Calculations on the gas-phase ion-pair formation e⁻ + Hf(OMe)4(CO) → Hf(OMe)3(CO)⁺ + OCH3⁻ + e⁻ with ωB97M-V//ωB97X-D3(BJ) (remark: not checked against measurements) yield a thermochemical threshold at 0 K of 8.56 eV.
Calculations on the gas-phase DEA reaction PbOF2 + e⁻ → PbF2 + O⁻ with B2GP-PLYP-D3(BJ)//ωB97X-D3(BJ) (remark: not checked against measurements) yield a thermochemical threshold at 0 K of -0.97 eV.
With PBE0-D3(BJ)//ωB97X-D3(BJ), we obtain for dissociative attachment (e + Mn(O2CH) → O2CH⁻ + Mn, gas phase) (remark: not checked against measurements) a thermochemical threshold at 0 K of 0.52 eV.
With B2GP-PLYP-D3(BJ)//ωB97X-D3(BJ), we obtain for the gas-phase dissociative ionization e⁻ + pyrimidine → C4H3N2⁺ (SMILES [c]1cncnc1) + H + 2 e⁻ (remark: this method's mean absolute error is over its lab check's limit) a thermochemical threshold at 0 K of 13.65 eV.
With r2SCAN-D4//ωB97X-D3(BJ), we obtain for the gas-phase dissociative electron attachment e⁻ + AlCl(OiPr) → AlCl + OiPr⁻ (remark: not checked against measurements) a thermochemical threshold at 0 K of 1.34 eV.
Calculations on the gas-phase dissociative ionization e⁻ + InMe3(OH2) → InMe3 + H2O⁺ + 2 e⁻ with ωB97M-V//ωB97X-D3(BJ) (remark: not checked against measurements) yield a thermochemical threshold at 0 K of 12.88 eV.
Calculations on the gas-phase dissociative ionization e⁻ + Rh(MeCp)(CO)2 → Rh(CO)2⁺ + MeCp + 2 e⁻ with PBE0-D3(BJ)//ωB97X-D3(BJ) (remark: not checked against measurements; a ground state's spin is unsure) yield a thermochemical threshold at 0 K of 11.50 eV.
Calculations on the gas-phase dissociative ionization e⁻ + InCl2(OEt) → InCl(OEt)⁺ + Cl + 2 e⁻ with ωB97M-V//ωB97X-D3(BJ) (remark: not checked against measurements) yield a thermochemical threshold at 0 K of 11.28 eV.